Computed values

Formula & Space group & Case & Method & Result \\
\hline
AgCuHgSiS4 & I-4, tetragonal & (103) face & r2SCAN+rVV10 & surface energy σ 0.57 J m⁻² \\
CaZn2Ga & Pnma, orthorhombic & - & r²SCAN & magnetic moment per atom 0.00 μB per atom \\
Ta4V9 & R-3m, rhombohedral & - & r²SCAN & bulk modulus 196 GPa \\
Ba2SiTe4 & P21/m, monoclinic & (10-1) face & r2SCAN+rVV10 & semilocal EA 2.66 eV; IE (semilocal DFT) 3.97 eV \\
Rb2Ca2O3 & P21/c, monoclinic & - & HSE06 & magnetic moment per atom 0.00 μB per atom \\
Ba7MgTa32O88 & P312, trigonal & - & r²SCAN & magnetic moment per atom 0.00 μB per atom \\
HfZr2O & Pnna, orthorhombic & (001) face & r2SCAN+rVV10 & electron work function 3.11 eV \\
Cu2ZnSnTe2Se2 & C2, monoclinic & Cu self-interstitial (Cu_{i}) & the study of a defect (r2SCAN+rVV10, against HSE06's band edges) & E_f(defect) at E_F = (E_V + E_C)/2 for the most favorable chemical potentials 0.94 eV; ΔE_f of the interstitial (E_F at mid-gap, μ of the pure element) 0.94 eV \\